With revPBE, we obtain for a neutral Si vacancy in beta-Si3N4 in P63/m (28-atom cell, Si-rich) (remark: doubtful: it includes the strain energy of another functional's geometry) a defect formation energy of 11.13 eV.

With PBEsol, we obtain for neutral interstitial oxygen in gray selenium (Se) (relative to the pure elements, supercell of 27 atoms) (remark: doubtful) a defect formation energy of 0.17 eV.

Calculations on a neutral silicon antisite on the tantalum site in Nb1 Si6 Ta2 in C222 (relative to the pure elements, supercell of 36 atoms) with optB88-vdW (remark: doubtful: it includes the strain energy of another functional's geometry) yield a defect formation energy of 4.50 eV.

With PBE, we obtain for a neutral I-on-Ag antisite in CsAg2I3 in Cmcm (24-atom cell, from the pure elements) (remark: doubtful: it includes the strain energy of another functional's geometry) a defect formation energy of 0.74 eV.

Calculations on a neutral vacant arsenic site in xenotime-type lutetium arsenate (relative to the pure elements, supercell of 48 atoms) with r²SCAN+rVV10 (remark: doubtful: it includes the strain energy of another functional's geometry) yield a defect formation energy of 9.81 eV.

With PET-OMAD-S (machine-learned potential), we obtain for neutral interstitial carbon in Ga2 Li3 in R-3m (35-site supercell, μ_Ga at the Ga-rich limit) a defect formation energy of 2.64 eV.

Calculations on a neutral vacant hafnium site in Hf1 S2 Te2 W1 in P-6m2 (relative to the pure elements, supercell of 24 atoms) with rev-vdW-DF2 yield a defect formation energy of 5.96 eV.

Calculations on a neutral silicon antisite on the germanium site in Ge3 N8 Si3 in P-6 (relative to the pure elements, supercell of 28 atoms) with WC (remark: doubtful: it includes the strain energy of another functional's geometry) yield a defect formation energy of -2.52 eV.

Calculations on a neutral aluminum antisite on the scandium site (site 2 of 2) in Al1 N4 Sc3 in C2/m (relative to the pure elements, supercell of 32 atoms) with optB88-vdW (remark: doubtful: it includes the strain energy of another functional's geometry) yield a defect formation energy of 1.91 eV.

Calculations on a neutral Sb vacancy (site 2 of 2) in Al3As2Sb in P3m1 (36-atom cell, from the pure elements) with PBE yield a defect formation energy of 2.73 eV.

Calculations on a neutral tungsten antisite on the selenium site (site 2 of 6) in Mo3 Se6 Te2 W1 in P3m1 (relative to the pure elements, supercell of 36 atoms) with rev-vdW-DF2 yield a defect formation energy of 5.42 eV.

Calculations on a neutral native gallium interstitial in Ga1 In1 O6 Sc2 in R3 (relative to the pure elements, supercell of 40 atoms) with LDA (remark: doubtful: it includes the strain energy of another functional's geometry) yield a defect formation energy of 4.80 eV.